DFT results

HSE06 run on yttrium zirconium oxide Y2ZrO5 in C2/c, monoclinic finished: theoretical smallest direct gap = 4.87 eV
HSE06 run on gamma-platinum tetraiodide finished: theoretical smallest direct gap = 1.37 eV
r2SCAN+U run on cesium chromium fluoride CsCr2F5 in P-62m, hexagonal finished: theoretical smallest direct gap = 2.10 eV
HSE06 run on Li5PS in P4/mmm, tetragonal finished: theoretical smallest direct gap = 2.85 eV
HSE06 run on Rb4N5S2(N3) in Pmm2 finished: theoretical smallest direct gap = 3.07 eV
HSE06 run on ScAlS4H2 in P1, triclinic finished: theoretical smallest direct gap = 3.60 eV
r2SCAN+rVV10 run on C6H8O4Se2 in P-1, triclinic finished: theoretical smallest direct gap = 3.19 eV
HSE06 run on Al3RhO6 in R-3 finished: theoretical smallest direct gap = 3.85 eV
HSE06 run on Li2SrP4O12 in P1 finished: theoretical smallest direct gap = 7.40 eV, calculated density = 2.72 g/cm³
HSE06 run on rucklidgeite (Bi2PbTe4) in R-3m, rhombohedral finished: theoretical smallest direct gap = 0.79 eV
HSE06 run on CaH5B in R3, rhombohedral finished: theoretical smallest direct gap = 4.93 eV
r²SCAN run on BaMnAsH in P4/nmm finished: theoretical smallest direct gap = 1.17 eV
r2SCANh run on zircon-type neodymium vanadate (remark: 4f levels left out) finished: theoretical smallest direct gap = 4.29 eV [observed: optical gap = 3.72 eV (zircon, single crystal, 298 K, UV-vis absorption)]
r2SCAN+D4 run on RhO(OH) in Pna21 finished: theoretical smallest direct gap = 1.49 eV
r²SCAN run on RbLaSiC4N8 in I-4, tetragonal finished: theoretical smallest direct gap = 4.65 eV
HSE06 run on calcium magnesium cadmium phosphide CaMg4CdP4 in P-3m1, trigonal finished: theoretical smallest direct gap = 2.41 eV
r²SCAN run on GaYTeO6 in P-31c, trigonal finished: theoretical smallest direct gap = 4.22 eV
r²SCAN run on Ni6Fe3Si3O16 in Pmm2 finished: theoretical smallest direct gap = 0.58 eV
HSE06 run on CsCdAuS2 in Cmme finished: theoretical smallest direct gap = 3.32 eV
GGA-PBE run on Cs2ZrTe3 in Cmcm finished: theoretical smallest direct gap = 0.78 eV
r2SCAN+rVV10 run on potassium magnesium iodide K2MgI4 in P21, monoclinic finished: theoretical smallest direct gap = 4.14 eV
HSE06 run on RuTeSe in Pmn21, orthorhombic finished: theoretical smallest direct gap = 1.62 eV
r²SCAN run on cobalt platinum fluoride CoPtF6 in R-3, rhombohedral finished: theoretical smallest direct gap = 1.45 eV
HSE06 run on AgSbCl6 in R-3, rhombohedral finished: theoretical smallest direct gap = 2.22 eV